Calculated properties

Compound	System	Method	Remark	Result
freestanding HfO2 membrane with (-101) faces and 8 cation layers, derived from the monoclinic P21/c polymorph	3 O replaced by 2 F apiece on each surface per 35 Å² cell	one-shot HSE06 on r2SCAN+rVV10 orbitals and geometries	not checked against measurements; the k-mesh can miss a band edge	E_vac − E_CBM(bulk) averaged over both faces 3.42 eV
a free-standing (101) film of 5 cation layers cut from tetragonal (P42/nmc) ZrO2	indexed on a 3.6 × 3.6 × 5.2 Å cell, with 3 HCl taken up on each face per 45 Å² cell	one-shot HSE06 on r2SCAN+rVV10 orbitals and geometries	not checked against measurements; sensitive to the arrangement of H; the k-mesh can miss a band edge	E_vac − E_CBM(bulk) averaged over both faces 3.39 eV
a free-standing (011) film of 8 cation layers cut from polar orthorhombic (Pca21) Hf0.5Zr0.5O2	polar axis c, Hf and Zr in alternate planes, with 1 × (NH2⁻ added on the positive face and H⁺ added on the negative face) per 37 Å² cell	r2SCAN+rVV10	not checked against measurements; sensitive to the arrangement of H; the k-mesh can miss a band edge	EA (bulk band edge, positive polar face) 2.51 eV; electron affinity from the bulk CBM at the negative polar surface 1.58 eV